Within scalar-relativistic CCSD(T), an isolated pair of neutral Cu and La atoms (lowest electronic state found, spin-unrestricted) (remark: unlike r2SCAN's) is found to have a net number of unpaired spins at a separation of 2.2 Å of 0.00.

a two-atom system of uncharged Ar and Os in free space (lowest electronic state found, spin-unrestricted) was studied in scalar-relativistic PBE0 (remark: unlike r2SCAN's), where its net number of unpaired spins at a separation of 2 Å equals 2.

a two-atom system of uncharged Br and Cd in free space (lowest electronic state found, spin-unrestricted) was studied in scalar-relativistic r2SCAN, where its net number of unpaired spins at a separation of 1 Å equals 1, its net number of unpaired spins at a separation of 1.1 Å equals 1, its net number of unpaired spins at a separation of 1.2 Å equals 1, its net number of unpaired spins at a separation of 1.3 Å equals 1, its net number of unpaired spins at a separation of 1.4 Å equals 1 and its net number of unpaired spins at a separation of 1.5 Å equals 1.

Within scalar-relativistic r2SCAN, an isolated pair of neutral N and Nb atoms (lowest electronic state found, spin-unrestricted) is found to have a net number of unpaired spins at a separation of 1.3 Å of 2, a net number of unpaired spins at a separation of 1.4 Å of 2 and a net number of unpaired spins at a separation of 1.5 Å of 2.

Within scalar-relativistic LDA, a two-atom system of uncharged Nb and Os in free space (lowest electronic state found, spin-unrestricted) (remark: unlike r2SCAN's) is found to have a net number of unpaired spins at a separation of 0.8 Å of 1.

a two-atom system of uncharged S and Ti in free space (lowest electronic state found, spin-unrestricted) was studied in scalar-relativistic r2SCAN, where its net number of unpaired spins at a separation of 1.2 Å equals 4, its net number of unpaired spins at a separation of 1.3 Å equals 2, its net number of unpaired spins at a separation of 1.4 Å equals 2, its net number of unpaired spins at a separation of 1.5 Å equals 2, its net number of unpaired spins at a separation of 1.6 Å equals 2 and its net number of unpaired spins at a separation of 1.8 Å equals 2.

Within scalar-relativistic Hartree-Fock, a two-atom system of uncharged K and Mn in free space (lowest electronic state found, spin-unrestricted) (remark: unlike r2SCAN's) is found to have a net number of unpaired spins at a separation of 2 Å of 6, a net number of unpaired spins at a separation of 2.2 Å of 6, a net number of unpaired spins at a separation of 2.4 Å of 6, a net number of unpaired spins at a separation of 2.6 Å of 6, a net number of unpaired spins at a separation of 2.8 Å of 6 and a net number of unpaired spins at a separation of 3 Å of 6.

a two-atom system of uncharged C and Au in free space (lowest electronic state found, spin-unrestricted) was studied in scalar-relativistic ωB97M-V (remark: unlike r2SCAN's), where its net number of unpaired spins at a separation of 0.5 Å equals 1.

a two-atom system of uncharged Kr and Zr in free space (lowest electronic state found, spin-unrestricted) was studied in scalar-relativistic ωB97M-V (remark: unlike r2SCAN's), where its net number of unpaired spins at a separation of 2.4 Å equals 2, its net number of unpaired spins at a separation of 2.6 Å equals 2, its net number of unpaired spins at a separation of 2.8 Å equals 2 and its net number of unpaired spins at a separation of 3 Å equals 2.

Within scalar-relativistic r2SCAN, a two-atom system of uncharged Ru and Pb in free space (lowest electronic state found, spin-unrestricted) is found to have a net number of unpaired spins at a separation of 0.4 Å of 0.00, a net number of unpaired spins at a separation of 0.45 Å of 2, a net number of unpaired spins at a separation of 0.6 Å of 0.00, a net number of unpaired spins at a separation of 0.7 Å of 0.00, a net number of unpaired spins at a separation of 0.8 Å of 0.00 and a net number of unpaired spins at a separation of 0.9 Å of 0.00.

Within scalar-relativistic r2SCAN, a two-atom system of uncharged Cl and Br in free space (lowest electronic state found, spin-unrestricted) is found to have a net number of unpaired spins at a separation of 1.8 Å of 0.00 and a net number of unpaired spins at a separation of 2 Å of 0.00.

Within scalar-relativistic r2SCAN, a two-atom system of uncharged Zn and As in free space (lowest electronic state found, spin-unrestricted) is found to have a net number of unpaired spins at a separation of 1.2 Å of 1, a net number of unpaired spins at a separation of 1.3 Å of 1, a net number of unpaired spins at a separation of 1.4 Å of 1, a net number of unpaired spins at a separation of 1.5 Å of 1, a net number of unpaired spins at a separation of 1.6 Å of 1 and a net number of unpaired spins at a separation of 1.8 Å of 1.

Within scalar-relativistic Hartree-Fock, an isolated pair of neutral Br and Ag atoms (lowest electronic state found, spin-unrestricted) (remark: unlike r2SCAN's) is found to have a net number of unpaired spins at a separation of 0.4 Å of 2 and a net number of unpaired spins at a separation of 0.7 Å of 2.

Within scalar-relativistic r2SCAN, a two-atom system of uncharged K and Br in free space (lowest electronic state found, spin-unrestricted) is found to have a net number of unpaired spins at a separation of 2 Å of 0.00, a net number of unpaired spins at a separation of 2.2 Å of 0.00 and a net number of unpaired spins at a separation of 2.4 Å of 0.00.

Within scalar-relativistic r2SCAN, an isolated pair of neutral Mo and Hf atoms (lowest electronic state found, spin-unrestricted) is found to have a net number of unpaired spins at a separation of 1.4 Å of 0.00, a net number of unpaired spins at a separation of 1.5 Å of 0.00, a net number of unpaired spins at a separation of 1.6 Å of 2, a net number of unpaired spins at a separation of 1.8 Å of 2 and a net number of unpaired spins at a separation of 2 Å of 2.

a two-atom system of uncharged Si and S in free space (lowest electronic state found, spin-unrestricted) was studied in scalar-relativistic MP2 (remark: unlike r2SCAN's), where its net number of unpaired spins at a separation of 0.5 Å equals 0.00.